formula, case, method, remark, result
regular Si-Si bond with added 2 F near the interface of SiO2 on Si(001) (model 2), distance from interface 1 into the Si: 1.9 Å, HSE06, one site in one model; one charge is only metastable; this method missed its lab check, Fermi energy relative to the Si VBM at which charge states +2 and 0 are equally stable -1.04 eV
Si(100)-2×1 saturated with one NH2 and one H per dimer (NH2 groups aligned on one side of the row), "band of the antisymmetric Mo-O stretch of O bonded to Mo (one mode per cell) at the reacting site after the step N-H* + MoO2Cl2 → N-MoO2Cl* + HCl, 1.2 nm² supercell", r²SCAN+rVV10, the product may have lower forms, mean length of the bonds involved in the stretch 1.700 Å; axial component of the bond's Cartesian interatomic force constant 46.3 eV/Å²
reaction CoH(CO)(g) + e⁻ → Co(CO)⁻(g) + H(g), -, CCSD(T)//ωB97X-D3(BJ), not checked against measurements, reaction threshold energy from thermochemistry at 0 K 1.99 eV
clean (110) surface of tungsten, "reaction [C6H5N3]* + Mo(CO)6 → [C6H5N3]Mo(CO)5* + CO at a full inhibitor layer of benzotriazole (bound by benzotriazole → C6H5N3*; 2.0 per nm²), 1.48 nm² surface unit cell", r²SCAN+rVV10, not checked against measurements, apparent activation energy relative to the separated reactants 0.67 eV; activation energy Ea referenced to the adsorbed state 1.29 eV; reaction energy from the separated reactants to the adsorbed products -2.15 eV; reaction energy from the separated reactants to the separated products -0.04 eV
O vacancy in the vicinity of the a-InGaZn4O7/a-HfO2 interface, "0.8 Å into the amorphous HfO2 from interface 2, total charge +2, reaction: H in the O vacancy + H on a nearby anion → the vacancy + H2", HISS + transition-state theory with a kT/h prefactor, one path at one site in one model; the reactants have a lower arrangement; not checked against measurements, log10(kf/s⁻¹) with zero-point energy correction at 125 °C 10.4; log10(kf/s⁻¹) with zero-point energy correction at 400 °C 11.7
Hf substituting for one Si atom in the outermost atomic layer of Si-terminated CoSi2(111), -, r²SCAN+rVV10 on rescaled rev-vdW-DF2 geometries, the same calculation in rev-vdW-DF2 missed its lab check on pure metals; the thin clean slab is slightly more stable with its upper planes slid, substitution energy of Hf for Si relative to bulk Hf and bulk Si 0.24 eV; segregation energy relative to the equivalent site 6.1 Å below the surface (negative if this site is favored) -0.36 eV
Nb at a Σ = 5 (001) twist boundary in bcc Mo, "replacing Mo at the most open boundary site, coverage of one solute atom per 0.99 nm²", r2SCAN, this method missed its lab check, "solute segregation energy, referenced to a substitutional site in bulk Mo (negative values favour segregation) -0.15 eV"
the reaction Al(CH3CH(CH2)CH3)I2* → AlI2* + CH3CH(CH2)CH3* on Al-terminated Al3Ta(110), -, optB88-vdW//rev-vdW-DF2, this method puts whole depositions too far uphill, "surface reaction energy ΔE, each adsorbate in its own cell 0.47 eV"